Computed values

HfMgO3 (R32, #155)
functional: r2SCAN
formation energy: -3.40 eV per atom